* P1 V1 Zr1 (space group Pnma, no. 62): r2SCAN+rVV10 formation energy -1.24 eV/atom